DFT results

At the r2SCAN+rVV10 level, the band of the bend of OH bonded to Si (mixed with the Si-O stretch of OH bonded to Si; motion of the slab's own bonds; the 3rd highest in wavenumber of 3 such; 2 modes per cell) at the reacting site before the step Zr-O-H* + HfCl4 → Zr-O-HfCl3* + HCl (earlier: ZrCl4 binds at O-H and loses Cl as HCl, then H2O replaces the grafted group's Cl with OH, releasing HCl (three times)) on hydroxylated α-cristobalite SiO2(101) (single silanols, 4.9 OH/nm²) (in-plane cell area of 1.6 nm²) (remark: such values missed their lab check in r2SCAN+rVV10) shows a harmonic band position averaged over modes with intensities as weights of 885 1/cm.

At the DFT (r2SCAN) level, the recoil ejection of HfF from the surface of fluorinated monoclinic HfO2(001) (7.6 bridging F per nm²) after a further 5.7 replacements per nm² of O by 2 F (collective outward surface-normal kick of HfF, 2 Hf-O and 5 Hf-F substrate bonds, Hf 1.61 Å below the highest atom, 1.06 nm² cell, 0 K) shows a mean partial charge from Bader analysis on the oxygen attached to it before momentum transfer of -1.33 e.